At the TM level, Ga substituting for Sn in Mg3Au4Sn in Im-3m (1 in 4) (remark: doubtful: it includes the strain energy of another functional's geometry) shows a ΔE_sub of -0.3 eV.

At the HSE06 level, NaH3PNO3 in P6_3 shows a calculated maximum gap around the Fermi energy of 7.079 eV and a calculated energy separation between the highest filled and lowest empty states of 7.079 eV.

According to PBEsol, Ag2SiTe3 in Cmc2_1 has a directional harmonic mean hole mass ⟨1/m_h*⟩⁻¹ of 0.461 mₑ.

At the r²SCAN level, the (10-10) surface of YScPt in P-62m (6.1 Å film) shows a surface energy γ of 1.3 J m-2.

According to HSE06, cubic lutetium pyrogermanate has a median optical transition energy of 11.60 eV.

At the HSE06 level, GaSi2P in I-42d shows an incompressibility of 88 GPa.

According to SCAN, a neutral Ge vacancy (next to 3 Ge and 1 Si) in SnGe5Si8 in Cm (42-atom cell) (remark: doubtful: the moment doesn't fit the electron count, so bands are partly filled on this k-mesh) has a cell spin magnetic moment of 1.167 μB and a maximum atom-resolved spin moment of 0.190 μB.

At the r²SCAN level, Ag substituting for Pd in ZrRhPdAu in Pmmm (1 in 8) shows a ΔE_sub of 1.7 eV.

According to WC, a substitutional zirconium impurity at the calcium site in CaFeCoC2 in I-4m2 (1/5 substitution) (remark: doubtful: it includes the strain energy of another functional's geometry) has a ΔE_sub of 0.5 eV.

At the r²SCAN level, a substitutional bismuth impurity at the tin site in ordered Sn0.2Ge0.2Si0.6 in R-3m (1/6 substitution) shows an a of 4.051 Å, a lattice parameter c of 49.74 Å, a ⟨d⟩ from the doped site to its 4 NNs of 2.668 Å and a ΔV/V (per-atom volumes) of 0.689 %.

At the HSE06 level, the (010) surface of Cs2OsO2F4 in C2/m (12.6 Å film) shows an electron affinity χ of 3.3 eV.

According to HSEsol, a (010)-oriented surface of PbCd3Se2Te2 in Amm2 (d_slab = 10.1 Å) has an E_vac − E_VBM of 5.6 eV.

According to PBEsol, PdRhSe3 in R-3 has a min. optical phonon freq. at Γ (imag. as negative) of 100.4 cm^-1.

At the r²SCAN level, the neutral nickel vacancy (site 1 of 2) in Ni2AgCuAl6 in P3m1 (40-atom supercell, elemental reference states) shows an E_form of 2.1 eV.

At the HSE06 level, a (100)-oriented film of Pd2ZnIn2 (~10 Å thick, indexed on the ordered crystal's axes, outermost In replaced by Tl) shows a work function Φ of 4.3 eV.

At the rMS-RPBEl level, a (10-10)-oriented surface of Zn2Al3 in P-3m1 (d_slab = 9.7 Å) shows a work function Φ of 4.0 eV.

According to PBEsol, Sc3SeTeS in C2/c has an average DOS within approximately ±0.4 eV of the Fermi level of 0.558 states/eV per atom and an energy of mixing ΔE_mix (reference states: Sc3SeS2 and Sc3SeTe2, both in space group Immm) of 22.48 meV per atom.

At the PBEsol level, a neutral Na vacancy in Cs2NaTlF6 in Fm-3m (40-atom cell) shows a cell spin magnetic moment of 1 μB and a maximum atom-resolved spin moment of 0.092 μB.

At the r²SCAN+D3(BJ) level, Pd9PtAl4 in P1 (middle dopant–dopant configuration) shows an average DOS within approximately ±0.4 eV of the Fermi level of 0.343 states/eV per atom.

According to LDA, Sb substituting for Sn (site 1 of 3) in La2Pd3ZnSn4 in C222 (1 in 12) (remark: doubtful: it includes the strain energy of another functional's geometry) has a ΔE_sub of 0.1 eV.

According to HSE06, a (10-10)-oriented surface of YPtNi in P-62m (d_slab = 11.7 Å) has a work function Φ of 3.3 eV.

According to r²SCAN, a substitutional lead impurity at the silicon site (next to 4 Si) in ordered Si0.5Sn0.5 in I-4 (1/15 substitution) has a ΔE_sub of 0.7 eV.

According to MACE-MPA-0 (machine-learned potential), Zn substituting for Ag in Ag2CdSiS2Se2 in C2 (1 in 8) has a ΔE_sub of -0.5 eV.

At the HSE06 level, a substitutional chromium impurity at the silicon site in copper zinc silicon selenide in Pmn2_1 (1/4 substitution) shows a calculated maximum gap around the Fermi energy of 0.728 eV, a calculated energy separation between the highest filled and lowest empty states of 0.567 eV, a cell spin magnetic moment of 2 μB and a maximum atom-resolved spin moment of 2.812 μB. In the lab, undoped Cu2ZnSiSe4 (wurtz-stannite, Pmn21) shows a band gap of 2.2 eV (indirect, E parallel to c, extrapolated to 0 K).